The (11-20) face of AuCuSn2 intermetallic (P-3m1) (d_slab = 8.6 Å) was studied in PBE, where its γ_surf equals 0.69 J m-2.

Al2Cu intermetallic (Cmcm) was studied in revPBE, where its DOS within ~0.4 eV of EF equals 0.342 states/eV per atom.

Within PBE, Au3CuSn4 (C2/m) is found to have a lattice parameter a of 13.31 angstrom, a lattice constant b of 4.385 angstrom, a c-axis lattice parameter of 7.549 angstrom, a density ρ of 10.33 g/cm^3, an average distance from each atom to its closest neighbor of 2.763 angstrom and a conventional unit-cell parameter β of 124.5 degrees.

Within PET-OMat-S (machine-learned potential), the (110) surface of Mo5As4 (I4/m) (13.7 Å film) is found to have a γ_surf of 0.83 J m-2.